Relaxed structures from a DFT study of the etch step *RuCl2 + *Cl → RuCl3(g) (the Ru is an adatom, and takes Cl from the terrace) on RuAl(110) with 1.0 Cl per nm² on its terrace

They can include metastable forms and reference structures, such as a clean host or a free molecule. Learned potentials proposed many of the starting structures, and made any amorphous part.

A slab (Al32Cl3Ru33), relaxed in r2SCAN+rVV10 with the first 32 atoms held:
68
Lattice="11.9071 0 0 -5.9535 8.4196 0 0 0 22.5" pbc="T T F"
Al 1.488 0 6
Al 4.465 0 6
Al 7.442 0 6
Al 10.419 0 6
Ru 0 2.105 6
Ru 2.977 2.105 6
Ru 5.954 2.105 6
Ru 8.93 2.105 6
Al -1.488 4.21 6
Al 1.488 4.21 6
Al 4.465 4.21 6
Al 7.442 4.21 6
Ru -2.977 6.315 6
Ru 0 6.315 6
Ru 2.977 6.315 6
Ru 5.954 6.315 6
Ru 0 0 8.105
Ru 2.977 0 8.105
Ru 5.954 0 8.105
Ru 8.93 0 8.105
Al -1.488 2.105 8.105
Al 1.488 2.105 8.105
Al 4.465 2.105 8.105
Al 7.442 2.105 8.105
Ru -2.977 4.21 8.105
Ru 0 4.21 8.105
Ru 2.977 4.21 8.105
Ru 5.954 4.21 8.105
Al -4.465 6.315 8.105
Al -1.488 6.315 8.105
Al 1.488 6.315 8.105
Al 4.465 6.315 8.105
Al 4.464 0.014 10.223
Al 7.428 0.018 10.197
Al 10.439 0 10.178
Ru 0.005 2.114 10.204
Ru 2.964 2.118 10.213
Ru 5.953 2.106 10.201
Ru 8.938 2.096 10.193
Al -1.514 4.208 10.157
Al 1.494 4.228 10.222
Al 4.455 4.208 10.208
Al 7.446 4.202 10.205
Ru -2.982 6.323 10.172
Ru -0.008 6.309 10.218
Ru 2.995 6.313 10.169
Ru 5.955 6.311 10.177
Al -4.468 8.408 10.223
Al 1.465 2.191 12.246
Al 7.444 6.227 12.242
Al 4.489 6.336 12.24
Al -1.557 6.365 12.247
Al 1.599 6.46 12.156
Ru 8.987 0.078 12.253
Al -1.444 2.119 12.29
Al 4.446 2.088 12.261
Al 7.44 2.129 12.297
Ru -2.927 4.205 12.289
Ru 5.922 4.197 12.281
Ru -3.044 8.403 12.343
Ru 5.964 8.372 12.348
Ru 5.945 0.027 12.361
Ru -0.068 4.268 12.388
Ru 2.962 4.255 12.46
Ru 0.956 5.302 14.147
Cl 1.446 0.767 14.178
Cl -0.215 7.252 14.626
Cl 2.668 3.93 14.837

A slab (Al32Cl3Ru33), relaxed in r2SCAN+rVV10 with the first 32 atoms held:
68
Lattice="11.9071 0 0 -5.9535 8.4196 0 0 0 22.5" pbc="T T F"
Al 1.488 0 6
Al 4.465 0 6
Al 7.442 0 6
Al 10.419 0 6
Ru 0 2.105 6
Ru 2.977 2.105 6
Ru 5.954 2.105 6
Ru 8.93 2.105 6
Al -1.488 4.21 6
Al 1.488 4.21 6
Al 4.465 4.21 6
Al 7.442 4.21 6
Ru -2.977 6.315 6
Ru 0 6.315 6
Ru 2.977 6.315 6
Ru 5.954 6.315 6
Ru 0 0 8.105
Ru 2.977 0 8.105
Ru 5.954 0 8.105
Ru 8.93 0 8.105
Al -1.488 2.105 8.105
Al 1.488 2.105 8.105
Al 4.465 2.105 8.105
Al 7.442 2.105 8.105
Ru -2.977 4.21 8.105
Ru 0 4.21 8.105
Ru 2.977 4.21 8.105
Ru 5.954 4.21 8.105
Al -4.465 6.315 8.105
Al -1.488 6.315 8.105
Al 1.488 6.315 8.105
Al 4.465 6.315 8.105
Al 7.461 0 10.179
Al 10.416 0.013 10.222
Ru -0.004 2.097 10.173
Ru 2.969 2.111 10.22
Ru 5.97 2.106 10.17
Ru 8.932 2.109 10.177
Al -1.485 4.217 10.205
Al 1.465 4.212 10.157
Al 4.47 4.192 10.22
Al 7.431 4.211 10.207
Ru -2.977 6.313 10.2
Ru 0.008 6.324 10.193
Ru 2.981 6.307 10.204
Ru 5.939 6.303 10.212
Al -4.466 8.405 10.222
Al -1.501 8.401 10.197
Al 4.573 1.959 12.159
Al 1.421 2.051 12.247
Al 7.463 2.082 12.241
Al -1.487 2.195 12.242
Al 4.44 6.229 12.246
Ru 8.941 0.049 12.348
Ru 11.837 0.017 12.342
Ru 0.053 4.213 12.289
Ru 8.897 4.223 12.28
Al -1.489 6.286 12.298
Al 1.534 6.302 12.292
Al 7.42 6.331 12.261
Ru 0.055 8.341 12.254
Ru 2.909 4.152 12.389
Ru -2.986 8.386 12.359
Ru 5.938 4.166 12.458
Ru 3.933 3.123 14.151
Cl 4.423 7.651 14.179
Cl 2.753 1.176 14.616
Cl 5.649 4.494 14.835

A slab (Al32Cl3Ru33), relaxed in r2SCAN+rVV10 with the first 32 atoms held:
68
Lattice="11.9071 0 0 -5.9535 8.4196 0 0 0 22.5" pbc="T T F"
Al 1.488 0 6
Al 4.465 0 6
Al 7.442 0 6
Al 10.419 0 6
Ru 0 2.105 6
Ru 2.977 2.105 6
Ru 5.954 2.105 6
Ru 8.93 2.105 6
Al -1.488 4.21 6
Al 1.488 4.21 6
Al 4.465 4.21 6
Al 7.442 4.21 6
Ru -2.977 6.315 6
Ru 0 6.315 6
Ru 2.977 6.315 6
Ru 5.954 6.315 6
Ru 0 0 8.105
Ru 2.977 0 8.105
Ru 5.954 0 8.105
Ru 8.93 0 8.105
Al -1.488 2.105 8.105
Al 1.488 2.105 8.105
Al 4.465 2.105 8.105
Al 7.442 2.105 8.105
Ru -2.977 4.21 8.105
Ru 0 4.21 8.105
Ru 2.977 4.21 8.105
Ru 5.954 4.21 8.105
Al -4.465 6.315 8.105
Al -1.488 6.315 8.105
Al 1.488 6.315 8.105
Al 4.465 6.315 8.105
Ru -0.002 2.104 10.195
Ru 2.943 2.101 10.183
Ru 5.962 2.109 10.234
Ru 8.941 2.089 10.173
Al -1.496 4.209 10.198
Al 1.503 4.214 10.211
Al 4.455 4.191 10.224
Al 7.47 4.201 10.16
Ru -2.98 6.315 10.185
Ru 0.005 6.31 10.201
Ru 2.983 6.304 10.198
Ru 5.948 6.293 10.183
Al -4.487 8.399 10.219
Al -1.486 8.395 10.217
Al 1.477 8.406 10.211
Al 4.485 8.415 10.167
Ru 9.017 0.001 12.248
Al 4.339 1.962 12.166
Al 4.511 6.312 12.237
Al 7.398 6.267 12.24
Al 7.517 2.068 12.265
Al -1.487 2.176 12.269
Al 1.463 2.204 12.252
Ru 8.907 4.22 12.291
Ru -0.003 4.277 12.275
Al -1.513 6.344 12.28
Al 1.521 6.357 12.265
Ru -3.069 8.337 12.315
Ru 6.003 4.163 12.387
Ru 0.022 8.404 12.377
Ru 5.928 8.413 12.37
Ru 3.006 4.217 12.451
Ru 4.977 3.138 14.145
Cl 1.48 0.791 14.19
Cl 6.074 1.151 14.657
Cl 3.342 4.579 14.841

A slab (Al32Cl3Ru33, net moment 3.3 μB), relaxed in r2SCAN+rVV10 with the first 32 atoms held:
68
Lattice="11.9071 0 0 -5.9535 8.4196 0 0 0 22.5" pbc="T T F"
Al 1.488 0 6
Al 4.465 0 6
Al 7.442 0 6
Al 10.419 0 6
Ru 0 2.105 6
Ru 2.977 2.105 6
Ru 5.954 2.105 6
Ru 8.93 2.105 6
Al -1.488 4.21 6
Al 1.488 4.21 6
Al 4.465 4.21 6
Al 7.442 4.21 6
Ru -2.977 6.315 6
Ru 0 6.315 6
Ru 2.977 6.315 6
Ru 5.954 6.315 6
Ru 0 0 8.105
Ru 2.977 0 8.105
Ru 5.954 0 8.105
Ru 8.93 0 8.105
Al -1.488 2.105 8.105
Al 1.488 2.105 8.105
Al 4.465 2.105 8.105
Al 7.442 2.105 8.105
Ru -2.977 4.21 8.105
Ru 0 4.21 8.105
Ru 2.977 4.21 8.105
Ru 5.954 4.21 8.105
Al -4.465 6.315 8.105
Al -1.488 6.315 8.105
Al 1.488 6.315 8.105
Al 4.465 6.315 8.105
Al 10.42 0.011 10.216
Ru -0.004 2.098 10.176
Ru 2.97 2.107 10.218
Ru 5.971 2.104 10.172
Ru 8.931 2.107 10.182
Al -1.486 4.217 10.204
Al 1.465 4.211 10.158
Al 4.471 4.191 10.22
Al 7.431 4.21 10.206
Ru -2.977 6.313 10.202
Ru 0.007 6.323 10.195
Ru 2.982 6.309 10.207
Ru 5.94 6.302 10.214
Al -4.467 8.405 10.221
Al -1.501 8.401 10.194
Al 1.504 8.418 10.176
Al 4.569 1.971 12.159
Al 7.458 2.087 12.244
Al -1.485 2.197 12.245
Ru 11.839 0.024 12.348
Ru 8.939 0.054 12.342
Al 1.429 2.06 12.251
Ru 0.05 4.216 12.288
Ru 8.895 4.224 12.28
Al 4.444 6.234 12.25
Al -1.491 6.287 12.297
Al 1.529 6.305 12.289
Al 7.422 6.336 12.261
Ru 0.051 8.346 12.266
Ru 2.917 4.159 12.381
Ru -2.983 8.39 12.359
Ru 5.94 4.169 12.46
Ru 3.938 3.131 14.167
Cl 4.421 7.649 14.185
Cl 2.739 1.181 14.616
Cl 5.673 4.482 14.843

A slab (Al32Cl3Ru33, net moment 1.5 μB), relaxed in r2SCAN+rVV10 with the first 32 atoms held:
68
Lattice="11.9071 0 0 -5.9535 8.4196 0 0 0 22.5" pbc="T T F"
Al 1.488 0 6
Al 4.465 0 6
Al 7.442 0 6
Al 10.419 0 6
Ru 0 2.105 6
Ru 2.977 2.105 6
Ru 5.954 2.105 6
Ru 8.93 2.105 6
Al -1.488 4.21 6
Al 1.488 4.21 6
Al 4.465 4.21 6
Al 7.442 4.21 6
Ru -2.977 6.315 6
Ru 0 6.315 6
Ru 2.977 6.315 6
Ru 5.954 6.315 6
Ru 0 0 8.105
Ru 2.977 0 8.105
Ru 5.954 0 8.105
Ru 8.93 0 8.105
Al -1.488 2.105 8.105
Al 1.488 2.105 8.105
Al 4.465 2.105 8.105
Al 7.442 2.105 8.105
Ru -2.977 4.21 8.105
Ru 0 4.21 8.105
Ru 2.977 4.21 8.105
Ru 5.954 4.21 8.105
Al -4.465 6.315 8.105
Al -1.488 6.315 8.105
Al 1.488 6.315 8.105
Al 4.465 6.315 8.105
Al 1.486 0.001 10.193
Al 7.456 0.012 10.211
Al 10.403 0.005 10.231
Ru -0.006 2.102 10.179
Ru 2.982 2.105 10.183
Ru 5.957 2.104 10.205
Ru 8.927 2.116 10.196
Al -1.476 4.215 10.197
Al 1.481 4.199 10.216
Al 4.478 4.192 10.23
Al 7.423 4.204 10.191
Ru -2.976 6.31 10.201
Ru 0.002 6.314 10.198
Ru 2.963 6.306 10.176
Ru 5.97 6.316 10.179
Al -1.484 8.415 10.177
Al 4.491 6.241 12.121
Al 1.48 2.01 12.219
Al 4.435 2.114 12.248
Al -1.496 2.2 12.224
Ru 5.921 0.034 12.292
Al 7.461 2.092 12.284
Ru 8.896 4.248 12.272
Al -1.461 6.29 12.293
Al 1.48 6.424 12.254
Al 7.413 6.354 12.287
Ru -2.956 8.387 12.284
Ru 11.858 0.023 12.364
Ru 0.04 4.199 12.366
Ru 2.873 4.184 12.361
Ru 5.958 4.183 12.431
Ru 8.976 0.008 12.451
Ru 3.178 6.281 14.163
Cl 4.44 8.27 14.415
Cl 1.685 4.414 14.458
Cl 5.196 4.817 14.68

A slab (Al32Cl3Ru33, net moment 1.2 μB), relaxed in r2SCAN+rVV10 with the first 32 atoms held:
68
Lattice="11.9071 0 0 -5.9535 8.4196 0 0 0 22.5" pbc="T T F"
Al 1.488 0 6
Al 4.465 0 6
Al 7.442 0 6
Al 10.419 0 6
Ru 0 2.105 6
Ru 2.977 2.105 6
Ru 5.954 2.105 6
Ru 8.93 2.105 6
Al -1.488 4.21 6
Al 1.488 4.21 6
Al 4.465 4.21 6
Al 7.442 4.21 6
Ru -2.977 6.315 6
Ru 0 6.315 6
Ru 2.977 6.315 6
Ru 5.954 6.315 6
Ru 0 0 8.105
Ru 2.977 0 8.105
Ru 5.954 0 8.105
Ru 8.93 0 8.105
Al -1.488 2.105 8.105
Al 1.488 2.105 8.105
Al 4.465 2.105 8.105
Al 7.442 2.105 8.105
Ru -2.977 4.21 8.105
Ru 0 4.21 8.105
Ru 2.977 4.21 8.105
Ru 5.954 4.21 8.105
Al -4.465 6.315 8.105
Al -1.488 6.315 8.105
Al 1.488 6.315 8.105
Al 4.465 6.315 8.105
Al 4.484 0.005 10.187
Al 7.429 0.016 10.231
Al 10.425 0.01 10.219
Ru 0.005 2.107 10.179
Ru 2.983 2.095 10.197
Ru 5.951 2.106 10.208
Ru 8.923 2.105 10.181
Al -1.487 4.208 10.194
Al 1.501 4.204 10.232
Al 4.451 4.2 10.208
Al 7.442 4.216 10.171
Ru -2.977 6.321 10.199
Ru -0.017 6.314 10.18
Ru 2.989 6.322 10.176
Ru 5.952 6.315 10.199
Al -4.476 8.415 10.199
Al 1.461 6.385 12.122
Al 1.496 2.009 12.225
Al 7.475 2.083 12.249
Al -1.487 2.2 12.218
Al 4.452 2.125 12.287
Ru 5.999 4.177 12.29
Ru 8.895 4.24 12.286
Al 4.477 6.202 12.254
Al -1.464 6.266 12.283
Al -4.489 6.354 12.291
Ru -2.932 8.388 12.276
Ru 5.939 0.023 12.436
Ru 9.031 0.023 12.354
Ru 11.869 0.014 12.367
Ru 0.046 4.183 12.362
Ru 2.932 4.198 12.449
Ru 2.781 6.349 14.158
Cl 1.513 4.361 14.411
Cl 4.272 8.218 14.437
Cl 0.757 7.812 14.677

A slab (Al32Cl3Ru33, net moment 0.5 μB), relaxed in r2SCAN+rVV10 with the first 32 atoms held:
68
Lattice="11.9071 0 0 -5.9535 8.4196 0 0 0 22.5" pbc="T T F"
Al 1.488 0 6
Al 4.465 0 6
Al 7.442 0 6
Al 10.419 0 6
Ru 0 2.105 6
Ru 2.977 2.105 6
Ru 5.954 2.105 6
Ru 8.93 2.105 6
Al -1.488 4.21 6
Al 1.488 4.21 6
Al 4.465 4.21 6
Al 7.442 4.21 6
Ru -2.977 6.315 6
Ru 0 6.315 6
Ru 2.977 6.315 6
Ru 5.954 6.315 6
Ru 0 0 8.105
Ru 2.977 0 8.105
Ru 5.954 0 8.105
Ru 8.93 0 8.105
Al -1.488 2.105 8.105
Al 1.488 2.105 8.105
Al 4.465 2.105 8.105
Al 7.442 2.105 8.105
Ru -2.977 4.21 8.105
Ru 0 4.21 8.105
Ru 2.977 4.21 8.105
Ru 5.954 4.21 8.105
Al -4.465 6.315 8.105
Al -1.488 6.315 8.105
Al 1.488 6.315 8.105
Al 4.465 6.315 8.105
Ru -0.049 6.311 10.147
Al 1.489 0.009 10.172
Al 4.462 0.019 10.196
Al 7.443 0.014 10.199
Al 10.408 0.01 10.238
Ru -0.001 2.113 10.214
Ru 2.978 2.123 10.209
Ru 5.957 2.117 10.197
Ru 8.928 2.098 10.217
Al -1.478 4.197 10.215
Al 1.484 4.206 10.232
Al 4.459 4.213 10.215
Al 7.447 4.209 10.197
Ru -2.977 6.315 10.189
Ru 3.003 6.315 10.168
Ru 5.967 6.317 10.175
Al 1.44 6.319 11.993
Al 4.521 6.331 12.214
Al 4.458 2.073 12.273
Al 7.454 2.077 12.283
Al 10.419 2.059 12.284
Al 1.503 2.166 12.261
Ru -2.961 4.196 12.287
Ru 5.968 4.185 12.289
Al -1.503 6.337 12.274
Al 7.447 6.267 12.277
Ru -5.879 8.418 12.293
Ru -3.015 8.408 12.287
Ru -0.008 8.404 12.309
Ru -0.022 4.225 12.477
Ru 3.041 4.257 12.462
Ru 2.949 8.352 12.494
Ru 1.767 6.018 14.236
Cl 3.302 4.307 14.82
Cl 0.07 4.539 14.834
Cl 3.196 7.771 14.799
